Calculated properties

r2SCAN meta-GGA predicts that orthorhombic Sr2OIBr (No. 46) (+0.75% biaxial strain in the (100) plane) has a calculated VBM–CBM gap of 4.03 eV. HSE12 gives rhombohedral ordered Mg0.6Zn0.4S (No. 160) (on the lattice of Cd3Zn2S5) a calculated VBM–CBM gap of 3.68 eV. HSE06 hybrid DFT predicts that tetragonal Ta2Pb (No. 139) has a calculated VBM–CBM gap of 0.00 eV. DFT-LDA gives orthorhombic ordered K0.5Na0.5C (No. 59) a calculated VBM–CBM gap of 3.79 eV. HSE06 hybrid DFT predicts that CaPbTe2 (R-3m) has a calculated VBM–CBM gap of 2.04 eV. HSE06 hybrid DFT gives hexagonal MoNi2Al (No. 194) a calculated VBM–CBM gap of 0.00 eV. HSE06 hybrid DFT predicts that cubic Mg3Ca (No. 225) has a calculated VBM–CBM gap of 0.00 eV. rMS-RPBEl predicts that rhombohedral Si4GePd3 (No. 146) has a calculated VBM–CBM gap of 0.00 eV.